First-principles data

| Crystal | Symmetry | Case | Functional | Remark | Result |
|---|---|---|---|---|---|
| TiMoAl4 | Amm2 | +2% biaxial strain in the (010) plane, other dimensions held | EAM (force field) | doubtful: it relaxed to a cell whose proportions differ from the given one's by over 8% | strain energy per atom 4.551 meV/atom; average in-plane stress (σ_xx + σ_yy)/2 (tensile > 0) 2.083 GPa |
| NbCr2Si6 | C222 | -1% biaxial strain in the (001) plane | PET-MAD-S 1.6 (machine-learned potential) | - | strain energy per atom 2.931 meV/atom; average in-plane stress (σ_xx + σ_yy)/2 (tensile > 0) -3.762 GPa |
| VTiCN | P4/mmm | +2% uniaxial strain along [001] | LDA | doubtful | strain energy per atom 6.770 meV/atom |
| rock-salt ScN | Fm-3m | +3.6% biaxial strain in the (001) plane | WC | - | strain energy per atom 37.74 meV/atom; average in-plane stress (σ_xx + σ_yy)/2 (tensile > 0) 13.67 GPa |
| anatase TiO2 | I41/amd | +2.4% biaxial strain in the (001) plane, other dimensions held | PET-OMAD-S (machine-learned potential) | - | strain energy per atom 18.62 meV/atom; average in-plane stress (σ_xx + σ_yy)/2 (tensile > 0) 10.23 GPa |
| PtCu3 | C2/m | +2.25% shear strain between [100] and [010] | PET-MAD-S 1.6 (machine-learned potential) | - | strain energy per atom 1.105 meV/atom; τ_shear 1.321 GPa |
| GaSe | - | free-standing 2D crystal, +1% biaxial strain in its plane | PET-OMat-S (machine-learned potential) | - | strain energy per atom 1.635 meV/atom; average in-plane stress (tensile positive) 0.811 N/m |
| Al2B2N2AsP | P-6m2 | +3.6% shear strain between [11-20] and [0001] | PBE+D3(BJ) | - | strain energy per atom 0.540 meV/atom; τ_shear 0.333 GPa |
| Sb2Te3 | R-3m | +1.5% biaxial strain in the (0001) plane | LDA | - | strain energy per atom 3.236 meV/atom; average in-plane stress (σ_xx + σ_yy)/2 (tensile > 0) 1.075 GPa |
| Mo2S3Se | P3m1 | -1% uniaxial strain along [1-100] | PBE+D3(BJ) | - | strain energy per atom 1.259 meV/atom; uniaxial stress (tension positive) -2.123 GPa |
| NaCl-type TlBr | - | -1.2% uniaxial strain along [001] | GGA-PBE | - | strain energy per atom 0.614 meV/atom; uniaxial stress (tension positive) -0.434 GPa |
| InGaTeSe | Ima2 | +2% uniaxial strain along [100], other dimensions held | GGA-PBEsol | - | strain energy per atom 2.507 meV/atom; uniaxial stress (tension positive) 1.490 GPa |
| Fe5Pt3Ni2 | P4/mmm | +0.75% uniaxial strain along [100] | PET-OMat-S (machine-learned potential) | - | strain energy per atom 0.621 meV/atom; uniaxial stress (tension positive) 1.870 GPa |
| marcasite-type RuSb2 | Pnnm | -1% biaxial strain in the (001) plane | rev-vdW-DF2 | - | strain energy per atom 4.177 meV/atom; average in-plane stress (σ_xx + σ_yy)/2 (tensile > 0) -3.032 GPa |
| In3Al3As2Sb4 | Cm | +1.5% uniaxial strain along [001] | GGA-PBE | - | strain energy per atom 1.418 meV/atom; uniaxial stress (tension positive) 0.977 GPa |
| Ba3ZrTi2O9 | Pmm2 | +2.25% shear strain between [100] and [010] | rigid-ion Morse (force field) | doubtful | strain energy per atom 2.350 meV/atom; τ_shear 2.473 GPa |